Computed values

We ran PET-MAD-S 1.6 (machine-learned potential) on Cs3RbK2Sb2 in P3m1 and found that its elastic constant C44 is 6.12 GPa, its Poisson's ratio (Voigt–Reuss–Hill average) is 0.222, its polycrystalline longitudinal sound velocity is 2.370 km/s, its isotropic aggregate VS is 1.417 km/s and its Debye characteristic temperature from elastic data is 126.4 K. We ran MACE-MPA-0 (machine-learned potential) on HfTiSi in No. 129 and found that its elastic constant C44 is 57.76 GPa and its Poisson's ratio (Voigt–Reuss–Hill average) is 0.312. We ran SevenNet-0 (machine-learned potential) on MoIrCo6 in P4/mmm and found that its elastic constant C44 is 112.1 GPa, its Poisson's ratio (Voigt–Reuss–Hill average) is 0.379, its polycrystalline longitudinal sound velocity is 5.756 km/s, its isotropic aggregate VS is 2.539 km/s and its Debye characteristic temperature from elastic data is 377.3 K. We ran PET-OMat-S (machine-learned potential) on BaLa2MgS5 in No. 140 and found that its elastic constant C44 is 26.59 GPa, its Poisson's ratio (Voigt–Reuss–Hill average) is 0.282, its polycrystalline longitudinal sound velocity is 4.587 km/s, its isotropic aggregate VS is 2.526 km/s and its Debye characteristic temperature from elastic data is 286.1 K. We ran SevenNet-0 (machine-learned potential) on delafossite AgAlO2 in R-3m and found that its elastic constant C44 is 15.08 GPa and its Poisson's ratio (Voigt–Reuss–Hill average) is 0.345. We ran Stillinger-Weber (force field) on CdZn6Se7 in No. 160 and found that its elastic constant C44 is 24.43 GPa, its Poisson's ratio (Voigt–Reuss–Hill average) is 0.303, its polycrystalline longitudinal sound velocity is 4.332 km/s, its isotropic aggregate VS is 2.305 km/s and its Debye characteristic temperature from elastic data is 267.9 K. We ran MACE-MPA-0 (machine-learned potential) on MnCoF6 in R-3 (remark: not the ground state) and found that its elastic constant C44 is 42.33 GPa, its Poisson's ratio (Voigt–Reuss–Hill average) is 0.158, its polycrystalline longitudinal sound velocity is 4.697 km/s, its isotropic aggregate VS is 2.993 km/s and its Debye characteristic temperature from elastic data is 416.4 K. When V3CrAl2C2 in No. 156 is calculated with PET-OMat-S (machine-learned potential), the elastic constant C44 is 134.5 GPa, the Poisson's ratio (Voigt–Reuss–Hill average) is 0.195, the polycrystalline longitudinal sound velocity is 8.158 km/s, the isotropic aggregate VS is 5.023 km/s and the Debye characteristic temperature from elastic data is 724.6 K. When Cu3NbTe4 in No. 121 is calculated with PET-OMAD-S (machine-learned potential), the elastic constant C44 is 13.30 GPa, the Poisson's ratio (Voigt–Reuss–Hill average) is 0.416, the polycrystalline longitudinal sound velocity is 3.491 km/s, the isotropic aggregate VS is 1.323 km/s and the Debye characteristic temperature from elastic data is 150.0 K. We ran SevenNet-0 (machine-learned potential) on Al6N4PAs in No. 156 (keeping the Ga6N4PAs lattice) (remark: doubtful: it relaxed to a cell whose proportions differ from the given one's by over 8%) and found that its elastic constant C44 is 42.08 GPa, its Poisson's ratio (Voigt–Reuss–Hill average) is 0.267, its polycrystalline longitudinal sound velocity is 6.791 km/s, its isotropic aggregate VS is 3.828 km/s and its Debye characteristic temperature from elastic data is 519.6 K. We ran MACE-MPA-0 (machine-learned potential) on Ge5Si5C4 in R3m and found that its elastic constant C44 is 42.61 GPa, its Poisson's ratio (Voigt–Reuss–Hill average) is 0.326, its Vickers hardness (empirical model) is 6.088 GPa, its polycrystalline longitudinal sound velocity is 6.070 km/s, its isotropic aggregate VS is 3.083 km/s and its Debye characteristic temperature from elastic data is 413.2 K. When Sr6AgIn in No. 139 is calculated with MACE-MPA-0 (machine-learned potential), the elastic constant C44 is 12.03 GPa, the Poisson's ratio (Voigt–Reuss–Hill average) is 0.265, the polycrystalline longitudinal sound velocity is 2.915 km/s, the isotropic aggregate VS is 1.649 km/s and the Debye characteristic temperature from elastic data is 155.3 K. When RbCuF6 in No. 148 is calculated with GGA-PBEsol, the elastic constant C44 is 3.50 GPa, the Poisson's ratio (Voigt–Reuss–Hill average) is 0.350, the polycrystalline longitudinal sound velocity is 2.370 km/s, the isotropic aggregate VS is 1.138 km/s and the Debye characteristic temperature from elastic data is 154.2 K. When RbNa2VO4 in No. 121 is calculated with PET-MAD-S 1.6 (machine-learned potential), the elastic constant C44 is 18.71 GPa, the Poisson's ratio (Voigt–Reuss–Hill average) is 0.302, the polycrystalline longitudinal sound velocity is 4.797 km/s, the isotropic aggregate VS is 2.557 km/s and the Debye characteristic temperature from elastic data is 340.5 K. When AuGeSb in F-43m is calculated with optB88-vdW, the elastic constant C44 is 7.43 GPa, the Poisson's ratio (Voigt–Reuss–Hill average) is 0.424, the polycrystalline longitudinal sound velocity is 3.094 km/s, the isotropic aggregate VS is 1.125 km/s and the Debye characteristic temperature from elastic data is 130.3 K. When MnF3 in No. 221 is calculated with GGA-PBEsol, the elastic constant C44 is 25.26 GPa, the maximum site-projected spin moment is 3.706 Bohr magnetons, the Poisson's ratio (Voigt–Reuss–Hill average) is 0.314, the polycrystalline longitudinal sound velocity is 7.375 km/s, the isotropic aggregate VS is 3.841 km/s and the Debye characteristic temperature from elastic data is 531.6 K. In experiments on MnF3 (monoclinic, C2/c), the ordered moment is 4 μB (for Mn, 4.2 K).